We ran r²SCAN+rVV10 on CaSi2B2O8 (space group P-1) and found that its theoretical density is 3.80 g/cm^3, its decomposition energy (negative if stable) is 136 meV/atom and its E_coh is 6.50 eV per atom. In experiments on CaSi2B2O8 (danburite, Pnma), the density is 3 g/cm³ (298 K). When FeCo5Ga4 (space group P4/mmm) is calculated with DFT-r2SCAN, the theoretical density is 8.98 g/cm^3, the decomposition energy (negative if stable) is 14 meV/atom, the E_coh is 4.17 eV per atom and the electronic density of states at the Fermi level N(EF) is 0.26 per eV per atom. When costibite (CoSbS) is calculated with r²SCAN+rVV10, the theoretical density is 7.00 g/cm^3, the decomposition energy (negative if stable) is 13 meV/atom, the E_coh is 4.01 eV per atom and the electronic density of states at the Fermi level N(EF) is 0.05 per eV per atom. In the lab, it shows a density of 6.87 g/cm³ (marcasite type, 298 K, ordered, mineral costibite, X-ray density). We ran DFT-r2SCAN on Ni5AsSe2 (space group I4/mmm) and found that its theoretical density is 7.31 g/cm^3, its decomposition energy (negative if stable) is 17 meV/atom, its E_coh is 4.16 eV per atom and its electronic density of states at the Fermi level N(EF) is 0.76 per eV per atom. We ran DFT-r2SCAN on Nd3Pd5Sn5 (space group C2/m) and found that its theoretical density is 9.11 g/cm^3, its decomposition energy (negative if stable) is 10 meV/atom and its electronic density of states at the Fermi level N(EF) is 0.39 per eV per atom. We ran r²SCAN+rVV10 on SiO2 (space group C2/m) and found that its theoretical density is 1.78 g/cm^3, its decomposition energy (negative if stable) is 45 meV/atom and its E_coh is 6.51 eV per atom. As measured, SiO2 (phase not stated) has a density of 2.65 g/cm³ (crystalline). As measured, SiO2 (α-tridymite) has a cohesive energy of 6.3675 eV per atom (0 K). We ran DFT-r2SCAN on Cu2BeSiSe4 (space group I-42m) and found that its theoretical density is 5.06 g/cm^3, its decomposition energy (negative if stable) is 37 meV/atom and its E_coh is 3.77 eV per atom. When NaCu2Ga3 (space group Cmcm) is calculated with DFT-r2SCAN, the theoretical density is 5.83 g/cm^3, the decomposition energy (negative if stable) is 21 meV/atom, the E_coh is 3.05 eV per atom and the electronic density of states at the Fermi level N(EF) is 0.33 per eV per atom.